Calculated properties

In3As2Sb (I-4m2), (100) surface plane, 4.4 Å film
functional: GGA-PBEsol
electron affinity: 3.8 eV

Zn4MgS5, slab cut parallel to the (11-20) plane, about 8 Å thick (on the ordered crystal's own axes)
functional: GGA-PBEsol
electron affinity: 3.6 eV

GaInSe2 (P63mc), 2D sheet, 4 layers
functional: PBE+D3(BJ)
remark: doubtful
electron affinity: 4.4 eV

AlBN2 (R3m), (11-20) surface plane, 7.2 Å film
functional: GGA-PBEsol
electron affinity: 3.2 eV

zinc-blende boron monophosphide (F-43m), (110) surface plane, 16.0 Å film
functional: r2SCAN+D3(BJ)
electron affinity: 5.1 eV

nantokite (copper monochloride), (110) surface plane, 5.7 Å film
functional: GGA-PBE
electron affinity: 3.8 eV

brizziite (sodium metaantimonate), (11-20) surface plane, 5.3 Å film
functional: r²SCAN
electron affinity: 4.2 eV

titanium disulphide (P63/mmc), 2D sheet, 1 layer
functional: HSE06
electron affinity: 5.7 eV